Calculated properties

| compound | case | functional | remark | κph at T = 200 K [W/m-K] | κph at T = 400 K [W/m-K] | κph at T = 600 K [W/m-K] |
|---|---|---|---|---|---|---|
| zinc oxide | point defect As_{O}, uncharged, 1 unpaired spin per defect, 1×10^20 defects per cm³, mean over directions | HSE06 (partly with r2SCAN force constants) + T-matrix and Boltzmann transport | the same calculation in r2SCAN missed its lab check; leaves out scattering by the defect's spin or reorientation | 34.2 | 19.6 | 13.7 |